First-principles data

We ran r2SCAN+rVV10//rev-vdW-DF2 on the reaction NiCp(NO)* → Ni(Cp)* + NO* on Ni-terminated δ-Ni2Si(100) (axes b < a < c) precovered with 3.8 Cl per nm² (1.05 nm² cell) (remark: the same calculation in rev-vdW-DF2 missed its lab check on clean surfaces' barriers; the layer rearranges into a higher form than its reference, and a lower one may exist; an adsorbate's ring lies on the surface, and has nearly left its metal) and found that its activation energy from the adsorbed reactant is 0.63 eV.
When the band of the C-C stretch of CH bonded to two C and Ru (mixed with the bend of CH bonded to two C and two Ru; the 4th highest in wavenumber of 4 such; one mode per cell) at the reacting site after the step RuCp2 → C10H9Ru* + H* (RuCp2 dissociates at a C-H bond of a ring) on clean Ru(0001) (1.0 nm² cell) is calculated with GGA-PBEsol (remark: the product may have lower forms), the mean bond distance of the stretching bonds is 1.433 Å.
When interstitial O near the interface of HfO2/SiO2 on Si(001) (0.9 Å into the amorphous HfO2 from interface 2, the first interface of SiO2 with HfO2, bonded to 1 Hf + 1 O + 1 Si at charge 0, bonded to 1 Hf + 2 Si at charge -2) is calculated with TASK (remark: one site in one model; one charge is only metastable; includes a wider rearrangement of the stack; the defect moves or rebonds away from this site; not converged with the cell's size; its depth differs with its charge; the same calculation in HSE06 missed its lab check), the E(0/-1) − E_V, with E_V of Si is -0.46 eV, the E(0/-2) − E_V, with E_V of Si is -1.56 eV and the E(-1/-2) − E_V, with E_V of Si is -2.65 eV.
We ran LC-ωPBE-D3(BJ)/SMD//B3LYP-D4 on aqueous Ti–N bond cleavage by H₂O₂ (O–O bond intact) in the Ti(OH)₃-NHTi(OH)₃ cluster model of an oxidized titanium nitride surface (3 further explicit waters, etchant at 1 mol/L, a path on which the metal first binds the new group) (remark: this method missed its lab check; includes the metal's uptake of water; the metal may hold too few waters; forms with a further bridge, which can be much lower, were left out) and found that its G_TS4 − ΣG(isolated reactants) at 25 °C (cleavage of the Ti–N bond and transfer of H) is -20.9 kJ mol⁻¹ and its G_rel of the product complex (25 °C, reference: infinitely separated reactants) is -109.6 kJ mol⁻¹.
We ran r²SCAN on S-for-Co substitution at the fluorite CoSi₂ Σ3 (112)[11̄0] STGB (one solute atom per 1.04 nm²) (remark: not checked against measurements) and found that its impurity segregation energy at the most favourable site with respect to a substitutional lattice site in bulk CoSi₂ (negative = exothermic) is -0.44 eV.
We ran PBEsol ΔSCF on r2SCAN+rVV10 geometries on a Cl atom (bonded to Si) of intact adsorbed Si(nPr)Cl3 on hydroxyl-covered anatase TiO₂(001) with a terminal OH density of 4.7 × 10¹⁴ cm⁻² (coverage 0.78 per nm²) (remark: its lab check passed, but had no case like this; the real surface's full reconstruction is left out) and found that its Cl 2p3/2 binding energy (referenced to the vacuum level of the adsorbate-free surface, calibrated to one measured line) is 204.77 eV.
We ran r2SCAN+rVV10 on a (0001) slab in vacuum with 6 cation layers cleaved from bulk wurtzite ZnO (space group P6_3mc) (2×2 cell, with 1 × (O²⁻ added on the positive face and O²⁻ taken off on the negative face) per 36 Å² cell) (remark: not checked against measurements) and found that its bond length averaged over cation layer 1 counting inward from the face toward which the polarization points is 1.988 Å, its bond length averaged over cation layer 2 counting inward from the face toward which the polarization points is 1.978 Å, its bond length averaged over cation layer 3 counting inward from the face toward which the polarization points is 1.972 Å, its bond length averaged over cation layer 4 counting inward from the face toward which the polarization points is 1.971 Å, its bond length averaged over cation layer 5 counting inward from the face toward which the polarization points is 1.970 Å and its bond length averaged over cation layer 6 counting inward from the face toward which the polarization points is 1.899 Å.
We ran r2SCAN+rVV10 on a single Zn adatom on low-cristobalite SiO₂(101) with 4.9 F per nm² (unreacted with the surface) (remark: this method missed its lab check) and found that its binding energy relative to the free atom (positive = bound) is 0.14 eV.
When an O vacancy near the interface of amorphous Al2O3 on bixbyite In2O3(001) (0.0 Å into the amorphous Al2O3 from interface 2) is calculated with r²SCAN (remark: one site in one model; a metastable level in HSE06; the defect moves or rebonds away from this site; a nearby site is lower; a lower state of another sort isn't counted; the same calculation in HSE06 missed its lab check), the +1/0 transition level above the VBM of bixbyite In₂O₃ is 1.56 eV.
We ran HISS on O vacancy close to the Ge(001)/Al₂O₃ interface (0.4 Å into the amorphous Al2O3 from interface 1, the upper (001) face of Ge against Al2O3, at a site bonded to 1 Al + 2 Ge) (remark: one site in one model; one charge is only metastable; includes a wider rearrangement of the stack; the carrier is trapped on other atoms nearby; its rebonding leaves an atom further out short of a bond; not converged with the cell's size; the same calculation in HSE06 missed its lab check) and found that its E(0/-1) − E_V, with E_V of Ge is 1.72 eV and its E(0/-2) − E_V, with E_V of Ge is 1.25 eV.
We ran r²SCAN on a hydrogen–gallium defect pair (Hᵢ–Ga_{Al}) in sapphire (alumina) (net spin 0 μB at charge +1 and 1 μB at charge 0, in a metastable form at charge 0) (remark: one charge is never the lowest (negative U); such energies were too low in their lab check) and found that its vertical photoionisation energy for electron release from charge state 0 is 2.92 eV and its classical (Franck-Condon) emission energy for radiative hole capture at charge 0 is 4.23 eV.
We ran r2SCAN on HSE06 geometries on a germanium–germanium defect pair (Ge_{Y}–Ge_{Y}) in cubic yttrium oxide (charge -1, spin 1/2, on the Y site with 6 O at a mean 2.28 Å and the Y site with 6 O at a mean 2.28 Å, about C1 symmetry, nucleus: Ge with 3 O at 1.78 to 1.87 Å, part of the defect and with the most spin) (remark: this charge is never the stable one; the isotropic part lacks core polarization) and found that its isotropic hyperfine coupling A_iso of the ⁷³Ge nucleus is -769 MHz and its anisotropic ⁷³Ge hyperfine coupling constant b (A∥ = a + 2b) is -18.3 MHz.
We ran RPBE//rev-vdW-DF2 on N₂O adsorbed on Mo(110) with an Cl precoverage of 8.9 nm⁻² (1.12 nm² cell) (remark: the same calculation in rev-vdW-DF2 missed its lab check on clean surfaces; the layer rearranges into a higher form than its reference, and a lower one may exist; an adsorbed state may be short-lived) and found that its adsorbate binding energy (negative = attractive) is 0.33 eV.
We ran r2SCAN + transition-state theory with a kT/h prefactor on a Si dangling bond (backed by three Si, a centre of the Pb family) near the interface of SiO2 on Si(001) (0.9 Å into the Si from interface 1, total charge 0, reaction: Si-H + HF → Si-F + H2) (remark: one path at one site in one model; not checked against measurements) and found that its base-10 logarithm of the zero-point-corrected forward rate in s⁻¹ at 125 °C is -3.3, its base-10 logarithm of the zero-point-corrected forward rate in s⁻¹ at 400 °C is 3.5, its log10 of the ZPE-corrected reverse rate constant in s⁻¹ at 125 °C is -15.6 and its log10 of the ZPE-corrected reverse rate constant in s⁻¹ at 400 °C is -3.7.
When the reaction MoCl₄* + H* -> MoCl₃* + HCl* on silicon-terminated Mo₃Si(110) precovered with 14.8 H/nm² (1.35 nm² cell) is calculated with RPBE//rev-vdW-DF2 (remark: the layer rearranges into a higher form than its reference, and a lower one may exist; the clean surface's value is doubtful; the barrier may be too low, as DFT didn't follow the whole path; only an estimate, as no saddle converged), the ΔE_TS relative to the clean surface (gas-phase reference for both) is 1.68 eV.
We ran RPBE on r2SCAN geometries on interstitial Li in RuSi (Pm-3m) (remark: not checked against measurements; it pushes an atom of Si off its site) and found that its dissolution energy of Li, referenced to bulk Li is 4.79 eV.
When a fluorine–fluorine defect pair (F_{O}–F_{O}) in ferroelectric orthorhombic hafnium oxide (charge -1, spin 1/2, on the O site with 3 Hf at a mean 2.10 Å and the O site with 4 Hf at a mean 2.18 Å, about C1 symmetry, nucleus: Hf with 6 O at 2.07 to 2.42 Å, with the most spin) is calculated with HSE (remark: this charge is never the stable one; the electron may be partly the host's own), the site spin magnetisation (Voronoi-cell integration) is 0.203 electrons, the s-projected spin magnetization within the atom's PAW sphere is 0.001 electrons, the local p-channel spin population (PAW-sphere projection) is 0.002 electrons and the d-projected spin magnetization within the atom's PAW sphere is 0.158 electrons.
We ran optB88-vdW on rev-vdW-DF2 geometries on an ordered monolayer of the thiol C11H25NS (R-SH → RS* + ½ H2, R = 11-aminoundecyl) on clean Pt(111) (4.28 molecules per nm², 2 per cell) (remark: not checked against measurements) and found that its monolayer formation energy per molecule from the uncoated substrate and the vapor (negative values favorable) is -2.79 eV.
When the gas-phase reaction SiCl₄ + HBr → SiBrCl₃ + HCl is calculated with ωB97M-V//ωB97X-D3(BJ), the heat of reaction ΔH at 298 K is 7.7 kJ mol⁻¹, the ΔG_rxn (100 °C, 1 bar) is 3.6 kJ mol⁻¹, the ΔG_rxn (200 °C, 1 bar) is 2.6 kJ mol⁻¹, the ΔG_rxn (300 °C, 1 bar) is 1.6 kJ mol⁻¹ and the ΔG_rxn (400 °C, 1 bar) is 0.6 kJ mol⁻¹.
We ran HSE06 on r2SCAN geometries on In₂O₃:I (Ia-3, 4.17% of O sites, [I] = 1.9×10²¹ cm⁻³) (periodic array of neutral dopants, at the undoped r2SCAN lattice, no spin-orbit coupling) (remark: not checked against measurements) and found that its E_F − E_CBM of the pure host at equal electron concentration with a homogeneous compensating background charge is 1.774 eV.
We ran r2SCAN ΔSCF on r2SCAN+rVV10 geometries on a W atom (in F5W; bonded to 5 F, and to O of the surface) of the adsorbed product of the step O-H* + WF6 → O-WF5* + HF on AlN(101̄0) with one OH on each surface Al atom and one H on each surface N atom (coverage 1.08 per nm²) (remark: not checked against measurements; the surface is metastable, as it has a lower form; the product may have lower forms; less sure, as electrons probably drifted into a level that the hole pulls down; less sure for a transition metal in a compound) and found that its W 4f7/2 binding energy shift relative to W bonded to 6 F in gas-phase WF₆ is -3.16 eV and its screening contribution to the W 4f7/2 binding energy shift with respect to W bound to 6 F atoms in gaseous WF₆ is -1.69 eV.
When a Ga atom (bonded to 4 O; 3.91 Å from the defect) at an O vacancy with one H 2.6 Å away (charge -1; as H on metal; the missing O was bonded to 3 In; the metals nearest to the vacant site are In at 1.6 Å, In at 2.2 Å, In at 2.5 Å, In at 2.8 Å and Ga at 3.0 Å) in amorphous In-Ga-O with In:Ga = 3:1 is calculated with r²SCAN (remark: not checked against measurements; a learned potential made the glass; it may ionize in a larger cell; metals trap two of the electrons, and in HSE06 such forms are almost never as stable as charge +1; without the cell's charged background, about 0.2 eV higher per unit of positive charge; with the core hole its sign may differ), the initial-state ΔBE(Ga 1s) vs. the Ga mean in the defect-free film is 0.06 eV and the Ga 1s BE shift (initial state only, same atom, defective minus pristine) is 0.10 eV.
We ran PBE0-D3(BJ)/SMD//B3LYP-D4 on the attack of aqueous F⁻, accompanied by NH₄⁺, on SiGe (modeled by the GeH(SiH₃)₂-SiH₃ cluster) with rupture of the Ge–Si bond (3 further explicit waters, etchant at 1 mol/L, its parts already together, direct path with no adduct) (remark: this method missed its lab check) and found that its ΔG of the reactant complex vs. separated reactants (25 °C) is 25.2 kJ mol⁻¹, its Gibbs energy of the first transition state relative to the separated reactants (Ge-F forms, Ge-O forms and Ge-Si breaks, 25 °C) is 182.7 kJ/mol, its Gibbs energy with respect to the infinitely separated reactants of the intermediate with the bond cleaved and a new group attached to the centre at 25 °C is 182.5 kJ mol⁻¹, its Gibbs energy ΔG of transition state 2 (transfer of hydrogen) relative to the infinitely separated reactants at 25 °C is 178.2 kJ mol⁻¹ and its G_rel of the product complex (25 °C, reference: infinitely separated reactants) is 73.3 kJ mol⁻¹.
We ran RPBE on a tin–phosphorus defect pair (Sn_{Ge}–P_{Ge}) in α-germanium (at the measured lattice, charge +1, C3v symmetry, local vibrational mode: the highest of 2, 2-fold degenerate) and found that its harmonic vibrational frequency (64-site supercell, single k-point) is 344 1/cm.